Relaxed structures from a DFT study of interstitial C near the interface of SiO2 on the polar faces of 4H-SiC (model 3)

They can include metastable forms and reference structures, such as a clean host or a free molecule. Learned potentials proposed many of the starting structures, and made any amorphous part.

A periodic cell (C183H16O124Si238, charge +1, net moment 1 μB), relaxed in HSE06:
561
Lattice="10.6704 11.089 0 -11.524 11.089 0 -0.2774 0.1456 26.3739" pbc="T T T"
C -0.939 3.116 0.445
C 7.531 11.887 0.478
Si -1.313 1.292 0.576
C 4.122 4.504 0.604
C 3.272 7.495 0.587
C -11.439 11.114 0.58
C 6.698 14.854 0.643
C 3.682 15.587 0.611
C 2.846 18.578 0.59
C 1.974 2.187 0.71
C 1.159 5.236 0.743
C -5.588 9.645 0.684
C 5.51 9.672 0.657
C -3.491 11.882 0.681
C -6.491 12.618 0.704
C 4.591 12.626 0.709
C -1.396 14.109 0.738
C -4.388 14.862 0.676
C -1.801 5.981 0.786
C -4.789 6.712 0.764
C 6.314 6.724 0.758
C 0.333 8.18 0.797
C -2.584 8.986 0.815
C 8.514 8.994 0.801
C -8.674 10.413 0.821
C 2.41 10.421 0.839
C -0.389 11.15 0.756
C 1.525 13.279 0.758
C 0.723 16.317 0.753
C -2.229 17.067 0.797
C -0.097 19.273 0.805
Si -7.799 13.849 1.235
Si 3.276 13.848 1.248
Si 0.724 3.498 1.27
Si -2.249 4.241 1.255
Si 2.87 5.752 1.265
Si -3.072 7.214 1.346
Si -6.089 7.944 1.306
Si 5.012 7.958 1.287
Si 7.19 10.212 1.324
Si -6.901 10.888 1.287
Si 4.183 10.895 1.287
Si -1.753 12.359 1.283
Si -4.783 13.123 1.312
Si 6.309 13.127 1.268
Si 0.296 14.594 1.347
Si -2.677 15.34 1.325
Si -5.674 16.081 1.3
Si 5.412 16.074 1.294
Si 2.433 16.836 1.272
Si -0.105 6.466 1.371
Si 2.028 8.667 1.377
Si -0.869 9.453 1.412
Si -3.921 10.187 1.371
Si -0.534 17.552 1.375
Si -3.495 18.305 1.351
Si 1.603 19.752 1.375
Si -1.303 20.558 1.389
Si 1.195 11.64 1.629
Si -9.912 11.652 1.573
C 9.295 12.234 2.318
C 0.733 3.492 3.192
C -2.229 4.223 3.178
C 2.884 5.738 3.174
C -3.079 7.219 3.228
C -6.089 7.943 3.2
C 5.008 7.952 3.187
C -3.931 10.164 3.241
C 7.176 10.182 3.225
C -6.929 10.889 3.197
C 4.174 10.895 3.201
C -1.794 12.369 3.204
C -4.796 13.116 3.2
C 6.324 13.108 3.184
C -7.803 13.854 3.16
C 3.295 13.852 3.17
C 0.321 14.592 3.236
C -2.67 15.332 3.218
C -5.665 16.076 3.19
C 5.435 16.067 3.186
C 2.458 16.824 3.181
C -3.507 18.315 3.233
C -0.098 6.461 3.252
C 2.04 8.672 3.262
C -0.92 9.429 3.287
C -0.522 17.553 3.256
C 1.611 19.765 3.262
C -1.348 20.534 3.284
C -9.928 11.641 3.383
C 1.188 11.636 3.418
C 9.309 12.349 3.616
Si 2.462 4.012 3.813
Si -3.52 5.483 3.821
Si 4.586 6.222 3.826
Si -4.376 8.435 3.849
Si 6.716 8.436 3.841
Si -5.22 11.391 3.848
Si -3.084 13.603 3.838
Si 5.005 14.346 3.814
Si -6.085 14.35 3.817
Si 2.03 15.096 3.834
Si -3.948 16.568 3.837
Si 4.157 17.306 3.831
Si -0.529 4.74 3.853
Si 1.611 6.951 3.871
Si -1.371 7.701 3.88
Si -7.353 9.171 3.864
Si 3.742 9.175 3.862
Si 0.767 9.89 3.949
Si -2.218 10.656 3.875
Si 5.876 11.389 3.854
Si -8.176 12.137 3.875
Si 2.917 12.14 3.891
Si -0.116 12.886 3.911
Si 7.941 13.689 3.931
Si -0.959 15.828 3.865
Si 1.185 18.038 3.874
Si -1.793 18.783 3.88
Si 0.419 1.846 4.01
Si 8.85 10.546 3.997
Si 0.341 20.98 3.953
C 2.458 4.002 5.72
C -0.524 4.734 5.75
C -3.513 5.473 5.721
C 4.586 6.219 5.722
C -4.375 8.428 5.74
C 6.718 8.429 5.737
C -5.222 11.384 5.738
C 5.88 11.382 5.747
C -3.087 13.603 5.734
C -6.083 14.347 5.714
C 5.018 14.342 5.714
C 2.036 15.091 5.733
C -3.946 16.567 5.731
C 4.164 17.304 5.725
C 0.347 1.792 5.848
C 1.611 6.953 5.76
C -1.376 7.696 5.767
C -7.356 9.173 5.755
C 3.74 9.175 5.754
C 0.761 9.902 5.819
C -2.228 10.649 5.764
C 8.859 10.606 5.85
C -8.196 12.132 5.762
C 2.904 12.135 5.773
C -0.106 12.878 5.787
C 7.996 13.612 5.789
C -0.95 15.829 5.755
C 1.188 18.042 5.764
C -1.8 18.783 5.77
C 0.333 20.994 5.826
Si -4.799 13.113 6.348
Si -5.658 16.075 6.346
Si 5.442 16.072 6.345
Si 0.767 3.531 6.414
Si -2.23 4.259 6.38
Si 2.889 5.724 6.371
Si -0.093 6.469 6.388
Si -3.087 7.203 6.364
Si -6.08 7.935 6.371
Si 5.011 7.936 6.371
Si 2.041 8.671 6.411
Si -0.953 9.417 6.413
Si -3.939 10.149 6.37
Si 7.139 10.133 6.41
Si -6.921 10.893 6.382
Si 4.17 10.893 6.387
Si -9.894 11.632 6.437
Si 1.184 11.643 6.407
Si -1.81 12.375 6.384
Si 9.288 12.362 6.415
Si 6.279 13.108 6.377
Si -7.782 13.864 6.363
Si 3.313 13.863 6.37
Si 0.332 14.603 6.387
Si -2.659 15.333 6.356
Si 2.464 16.81 6.376
Si -0.517 17.55 6.391
Si -3.516 18.289 6.367
Si 1.619 19.757 6.415
Si -1.369 20.482 6.452
C -2.221 4.252 8.249
C -3.081 7.201 8.245
C -4.803 13.108 8.227
C 6.291 13.105 8.246
C -7.791 13.861 8.243
C 3.309 13.861 8.248
C -2.651 15.338 8.234
C -5.661 16.075 8.229
C 5.44 16.073 8.229
C -3.508 18.293 8.248
C 0.765 3.519 8.288
C 2.884 5.723 8.26
C -0.088 6.475 8.275
C -6.085 7.932 8.256
C 5.01 7.933 8.257
C 2.037 8.674 8.296
C -0.951 9.42 8.3
C -3.939 10.14 8.253
C 7.149 10.135 8.281
C -6.933 10.891 8.261
C 4.163 10.89 8.266
C -9.911 11.639 8.316
C 1.179 11.643 8.296
C -1.807 12.369 8.255
C 9.292 12.367 8.275
C 0.337 14.603 8.272
C 2.459 16.813 8.263
C -0.513 17.564 8.278
C 1.612 19.762 8.301
C -1.37 20.5 8.326
Si -3.941 3.754 8.84
Si -4.366 14.842 8.83
Si 2.047 2.283 8.928
Si -0.947 3.005 8.887
Si 4.154 4.489 8.884
Si 1.184 5.245 8.92
Si -1.794 5.984 8.886
Si -4.786 6.712 8.865
Si 6.309 6.711 8.865
Si 3.308 7.437 8.921
Si 0.331 8.197 8.945
Si -2.652 8.915 8.918
Si -5.649 9.656 8.882
Si 5.438 9.653 8.896
Si -8.631 10.397 8.927
Si 2.457 10.401 8.918
Si -0.534 11.147 8.93
Si 10.568 11.142 8.948
Si -3.514 11.871 8.858
Si 7.58 11.867 8.876
Si -6.518 12.625 8.868
Si 4.572 12.623 8.88
Si 1.615 13.372 8.919
Si -1.376 14.092 8.872
Si 3.728 15.577 8.887
Si 0.757 16.327 8.913
Si -2.222 17.067 8.879
Si 2.884 18.525 8.924
Si -3.079 19.999 8.933
Si -0.089 19.278 8.96
C -3.934 3.755 10.697
C -4.777 6.714 10.738
C -3.52 11.857 10.726
C 7.577 11.857 10.74
C -6.53 12.624 10.748
C -1.374 14.081 10.747
C -4.362 14.844 10.69
C -5.205 17.804 10.739
C -0.113 0.065 10.849
C -0.947 2.992 10.758
C 4.145 4.489 10.774
C 1.178 5.245 10.813
C -1.776 5.985 10.764
C 3.299 7.432 10.828
C -2.641 8.904 10.827
C -5.653 9.649 10.764
C 5.439 9.648 10.773
C -8.639 10.405 10.815
C 2.454 10.406 10.808
C -0.541 11.155 10.836
C 4.565 12.623 10.757
C -9.476 13.379 10.829
C 1.619 13.379 10.823
C 3.719 15.578 10.776
C 0.751 16.331 10.808
C -2.203 17.073 10.761
C 2.874 18.521 10.829
C -3.067 19.991 10.838
C 0.338 8.211 10.861
C -0.086 19.297 10.872
Si -2.216 4.249 11.308
Si -5.223 4.987 11.3
Si -4.802 13.11 11.273
Si 6.294 13.111 11.281
Si -2.643 15.336 11.301
Si -5.649 16.074 11.297
Si 0.741 3.519 11.413
Si -3.073 7.159 11.433
Si -6.072 7.918 11.386
Si 5.023 7.916 11.389
Si -3.942 10.138 11.38
Si 7.153 10.136 11.388
Si -6.922 10.892 11.39
Si 4.168 10.891 11.392
Si -9.914 11.649 11.442
Si 1.179 11.65 11.434
Si -1.858 12.383 11.421
Si 9.24 12.383 11.434
Si 0.312 14.606 11.406
Si -3.5 18.245 11.435
Si 2.873 5.704 11.474
Si -0.085 6.482 11.464
Si -9.043 8.696 11.497
Si 2.05 8.698 11.49
Si -0.947 9.439 11.511
Si -7.76 13.869 11.468
Si 3.333 13.87 11.469
Si 2.446 16.792 11.474
Si -0.511 17.566 11.464
Si -1.373 20.525 11.521
C -2.188 4.26 13.126
C -5.241 4.993 13.112
C -4.808 13.089 13.079
C 6.288 13.089 13.086
C -2.615 15.348 13.12
C -5.668 16.08 13.109
C 0.71 3.526 13.288
C -6.068 7.884 13.256
C 5.029 7.883 13.258
C -3.955 10.112 13.251
C 7.141 10.111 13.257
C -6.903 10.888 13.27
C 4.189 10.887 13.271
C -9.915 11.685 13.32
C 1.179 11.685 13.314
C -1.914 12.395 13.344
C 0.282 14.614 13.283
C 2.865 5.682 13.429
C -0.061 6.494 13.379
C -3.069 7.11 13.354
C -9.013 8.728 13.427
C 2.083 8.728 13.423
C 9.183 12.397 13.354
C -7.725 13.876 13.443
C 3.369 13.877 13.444
C 2.437 16.771 13.43
C -0.488 17.582 13.379
C -3.496 18.196 13.356
C -0.941 9.466 13.467
C -1.368 20.554 13.476
Si 0.24 1.804 13.838
Si -4.355 8.355 13.832
Si 6.741 8.353 13.835
Si -5.195 11.427 13.764
Si 5.896 11.425 13.764
Si -0.189 12.892 13.832
Si -3.242 13.749 13.844
Si -2.817 2.662 13.851
Si -0.583 4.768 13.885
Si -3.561 5.27 13.868
Si 4.634 6.142 13.855
Si -8.16 12.118 13.914
Si 2.933 12.119 13.912
Si -5.872 14.395 13.874
Si 5.222 14.396 13.878
Si -1.012 15.855 13.88
Si -3.987 16.356 13.866
Si 4.206 17.232 13.856
Si 2.391 3.92 14.034
Si 1.651 7.004 14.031
Si -1.383 7.69 14.006
Si -7.237 9.166 13.957
Si 3.858 9.165 13.958
Si -2.318 10.665 13.986
Si 8.777 10.666 13.994
Si 1.96 15.009 14.033
Si 1.224 18.092 14.033
Si -1.81 18.776 14.009
Si -10.288 10 14.065
Si 0.807 10.001 14.06
C -3.936 3.737 15.09
C -4.36 14.823 15.086
O 0.092 1.879 15.448
O 6.018 11.643 15.377
O -5.061 11.651 15.377
O -0.341 12.967 15.441
O -0.889 4.838 15.514
O 4.854 5.936 15.463
H -1.403 7.663 15.487
O -4.386 8.249 15.455
O 6.711 8.25 15.457
O -8.1 11.934 15.535
O 2.99 11.939 15.533
O -1.321 15.929 15.508
O 4.425 17.024 15.465
H -1.83 18.745 15.491
O -6.86 9.144 15.584
O 4.235 9.141 15.585
O -2.634 10.674 15.619
O 8.456 10.68 15.625
O 2.053 3.642 15.663
O 1.771 7.208 15.666
O -10.085 10.256 15.707
O 1.01 10.256 15.703
O 1.617 14.732 15.662
O 1.34 18.296 15.669
H -3.933 3.733 16.174
H -4.357 14.816 16.17
Si -3.978 11.097 16.44
Si 7.106 11.1 16.438
Si 1.018 2.659 16.51
Si -5.539 8.74 16.478
Si 5.556 8.74 16.48
Si 0.579 13.748 16.507
Si -9.128 11.266 16.588
Si 1.963 11.269 16.585
Si -0.579 4.891 17.098
Si 4.709 6.045 17.058
Si -1.016 15.983 17.093
Si 4.279 17.136 17.061
Si 1.863 6.77 17.221
Si 1.431 17.856 17.224
O -4.79 9.945 17.26
O 6.304 9.946 17.264
O -9.817 12.548 17.325
O 1.269 12.549 17.323
O 7.469 12.295 17.44
O 0.014 3.442 17.505
O 0.588 5.887 17.491
O 3.175 5.887 17.477
O -5.879 7.529 17.489
O 5.22 7.526 17.49
O -3.599 12.272 17.459
O -0.429 14.53 17.498
O 0.157 16.971 17.491
O 2.746 16.976 17.479
O -8.388 10.541 17.811
O 2.708 10.546 17.807
O -6.026 15.94 17.781
O 5.07 15.947 17.792
O -1.764 5.489 18.029
O -2.203 16.594 18.015
O 1.826 7.86 18.414
O 1.393 18.944 18.418
Si -3.916 12.744 18.948
Si 7.164 12.754 18.933
O -4.496 14.249 18.976
O 6.605 14.265 18.996
Si -5.801 15.176 19.182
Si 5.298 15.193 19.199
Si -1.474 6.283 19.439
O -0.584 7.652 19.421
Si -8.528 10.539 19.423
Si 2.576 10.539 19.419
Si -1.904 17.369 19.435
O -1.018 18.743 19.428
O -7.059 14.255 19.615
O 4.043 14.271 19.638
Si 0.912 8.226 19.712
O -4.984 11.759 19.679
O 6.093 11.771 19.66
O 8.562 12.671 19.747
Si 0.48 19.312 19.717
O -9.948 9.833 19.834
O 1.155 9.836 19.833
O -2.528 12.697 19.778
O -7.276 9.629 19.92
O 3.824 9.616 19.907
O -2.928 6.715 19.97
O -3.354 17.78 19.997
O -8.474 12.033 20.063
O 2.639 12.032 20.061
O -5.095 5.223 20.329
O -5.529 16.287 20.319
O -1.12 16.271 20.348
O -0.711 5.199 20.387
O 5.858 7.844 20.506
O -5.233 7.876 20.487
Si -4.322 6.574 20.756
Si -7.678 13.269 20.751
Si 3.422 13.271 20.761
Si -4.756 17.627 20.771
Si -6.327 8.939 21.028
Si 4.768 8.925 21.02
O 1.357 7.632 21.164
O 0.932 18.721 21.169
Si -5.242 11.686 21.287
Si 5.848 11.678 21.267
Si 8.629 12.745 21.348
Si -2.478 12.788 21.383
O 5.591 10.147 21.713
O -5.515 10.158 21.741
O -6.497 12.626 21.654
O 4.605 12.622 21.66
O -1.645 3.137 21.795
Si -0.745 4.468 21.823
O -8.59 14.146 21.75
O 2.508 14.139 21.766
O -2.128 14.29 21.815
Si -1.175 15.585 21.805
O -7.283 8.128 22.037
O 3.804 8.142 22.044
O 9.686 11.7 21.969
O -1.397 11.777 22.017
O -3.922 12.323 21.974
O 7.18 12.3 21.953
O 2.791 5.708 22.089
O 2.354 16.79 22.098
O -3.964 6.423 22.332
Si 2.463 7.283 22.291
O -4.417 17.443 22.349
Si 2.042 18.369 22.292
O 0.702 4.141 22.433
O 0.262 15.217 22.413
Si 2.302 4.26 22.614
Si 1.857 15.341 22.617
O -1.484 5.462 22.837
O -1.871 16.655 22.777
O 8.798 9.596 23.268
O -2.345 9.672 23.275
Si -2.855 6.02 23.418
Si 9.516 11.036 23.417
Si -3.276 17.057 23.412
Si -1.591 11.093 23.456
O 2.012 7.592 23.857
O 1.604 18.694 23.859
O -11.191 11.066 24.055
O -0.123 11.056 24.126
O 2.712 4.197 24.199
O 2.237 15.285 24.21
O -2.376 7.302 24.258
O -2.911 18.334 24.313
Si -3.004 8.751 24.426
O 8.558 11.873 24.435
Si -3.456 19.815 24.421
O -3.443 5.021 24.517
O 6.461 8.687 24.517
O 5.823 11.142 24.542
O -2.491 11.947 24.483
O 6.745 13.586 24.535
O -3.739 15.955 24.471
O -4.605 8.603 24.556
O -6.241 15.24 24.613
O 4.79 15.16 24.616
O -7.097 9.08 24.685
O 3.943 9.106 24.684
O -5.113 11.079 24.679
O -4.431 13.498 24.682
O 4.073 6.411 24.767
O 3.646 17.473 24.77
Si -7.917 7.722 25.049
Si 3.156 7.728 25.047
Si 7.043 12.1 25.02
Si 3.916 4.829 25.104
Si 3.452 15.896 25.112
Si -5.686 9.654 25.204
Si 5.353 9.704 25.163
Si -3.931 12.078 25.202
Si -4.768 14.961 25.195
Si 6.292 14.985 25.159
Si -10.572 11.453 25.48
Si 0.397 11.496 25.577
O 1.452 1.943 25.678
O 0.94 13.064 25.734
H -1.113 3.627 25.789
O -2.526 9.421 25.809
O 8.573 9.392 25.793
O -9.256 10.515 25.759
O 1.744 10.564 25.807
H 0.832 5.399 26.019
H -5.047 6.863 26.044
H 6.06 6.869 26.037
H -6.757 12.744 25.98
H 4.304 12.752 25.985
H -1.637 14.276 26.014
H 0.391 16.453 26.03
H -2.042 6.17 26.071
H 0.054 8.337 26.075
H -2.476 17.23 26.082
H -0.377 19.425 26.082
